DFT results

| Compound | System | Theory | Remark | Ionization energy [eV] |
|---|---|---|---|---|
| SnSb2Te4 | sheet | DFT-PBE | - | 4.93 |
| lithium bromide | two-dimensional crystal | PBEsol+SOC | - | 7.22 |
| indium(II) telluride | two-dimensional crystal | DFT-PBE | - | 5.41 |
| AgCl | sheet | DFT-PBEsol | - | 6.79 |
| CaH₂O₂ | two-dimensional crystal, in-plane strain: -1.5%, biaxial | DFT-PBEsol | - | 4.65 |
| hafnium(IV) sulfide | two-dimensional crystal, in-plane strain: +1.5%, biaxial | HSE06@PBE | - | 7.08 |
| molybdenum(IV) telluride | two-dimensional crystal, in-plane strain: -1%, biaxial | DFT-HSE06 | - | 5.18 |
| GeBi₂Te₄ | two-dimensional crystal | DFT-PBEsol | doubtful | 5.22 |
| Cd5SnO6 | sheet | DFT-r2SCAN | doubtful | 4.29 |
| Al2SeS | sheet, +1.5% biaxial strain in its plane | DFT-r2SCAN | - | 6.23 |
| SnSb₂S₂Te₂ | two-dimensional crystal, in-plane strain: +1%, biaxial | r²SCAN+rVV10 | doubtful | 4.70 |
| CdSeMoO₆ | two-dimensional crystal | DFT-r2SCAN | - | 8.87 |
| MgPb₂O₃ | two-dimensional crystal | PBE+D3(BJ) | - | 4.55 |
| ordered In₀.₅Ga₀.₅S₀.₅Se₀.₅ | two-dimensional crystal | DFT-HSE06 | - | 6.55 |
| vanadium(IV) sulfide | two-dimensional crystal | DFT-r2SCAN | - | 6.28 |
| MoO3 | sheet, +1.5% biaxial strain in its plane | DFT-PBE | - | 8.59 |
| SnS2 | sheet | DFT-r2SCAN | - | 7.14 |
| Sn3SSe5 | sheet, +1% biaxial strain in its plane | DFT-r2SCAN | doubtful | 6.42 |
| ordered MoS₁.₅Se₀.₅ | two-dimensional crystal, in-plane strain: -2.4%, biaxial | DFT-r2SCAN | doubtful | 6.09 |
| ScSbSeTe₂ | two-dimensional crystal | DFT-HSE06 | doubtful | 5.49 |
| moly disulfide | two-dimensional crystal, uniaxial Δa/a0 = +3%, with a the shortest lattice vector | PW91 | - | 5.93 |
| tungsten(IV) sulfide | two-dimensional crystal, uniaxially strained in-plane by +3.2%, normal to a shortest lattice vector | DFT-PBEsol | - | 5.75 |
| ZrSn₃S₈ | two-dimensional crystal, uniaxially strained in-plane by -1.5%, normal to a shortest lattice vector | DFT-r2SCAN | - | 6.99 |
| ordered In₀.₅Ga₀.₅S | two-dimensional crystal, in-plane strain: +0.5%, biaxial | DFT-PBEsol | doubtful | 6.51 |
| MnBi2S4 | sheet, +1% biaxial strain in its plane | revTPSS | - | 5.65 |
| CdTeMoO₆ | two-dimensional crystal, in-plane strain: +1%, biaxial | DFT (LDA) | - | 8.16 |
| calcium hydride iodide | two-dimensional crystal, using the CaHBr cell parameters | r²SCAN+D3(BJ)-ATM+SOC | - | 6.28 |
| dibismuth triselenide | two-dimensional crystal | DFT-PBE | - | 5.97 |
| BP | sheet | DFT-PBE | - | 5.13 |
| TaRhS₄ | two-dimensional crystal | DFT-HSE06 | - | 6.34 |
| ordered PbS₀.₅Se₀.₅ | two-dimensional crystal | DFT-HSE06 | doubtful | 4.54 |
| ordered W₀.₅Mo₀.₅Te₂ | two-dimensional crystal, in-plane strain: -0.8%, biaxial | HSE06@PBE | - | 4.89 |